Ru(0001) (bare) vs. β-Si₃N₄(0001) (OH: 6.0 nm⁻², NH: 6.0 nm⁻²), initial uptake of bis(ethylcyclopentadienyl)ruthenium after the inhibitor (dimethylamino)trimethylsilane (100 Pa; a layer with a one-molecule gap in each cell wherever it stays), precursor supplied at 10 Pa by transition-state theory on r²SCAN+rVV10 (no better than guessing on published processes) (remark: this method missed its lab check on sticking probabilities; first steps on ideal surfaces, not a film's selectivity; the slab has a lower form; this approach missed its lab check on selectivity; uptake on Ru(0001) may be too high; uptake on hydroxylated Si3N4 is rough) → log10 of the uptake rate on Ru(0001) over that on hydroxylated Si3N4 (150 °C) 20.0, log10 of the uptake rate on Ru(0001) over that on hydroxylated Si3N4 (250 °C) 16.0, log10 of the uptake rate on Ru(0001) over that on hydroxylated Si3N4 (350 °C) 13.2